DFT results

When SiAlON glass (25.8 at.% Si, 13.3 at.% Al, 39.6 at.% O and 21.3 at.% N) is calculated with r2SCAN+rVV10 (remark: a learned potential made the glass), the average Al Born effective charge Z* is 2.76 e, the average N Born effective charge Z* is -2.16 e, the average O Born effective charge Z* is -1.85 e and the average Si Born effective charge Z* is 3.18 e.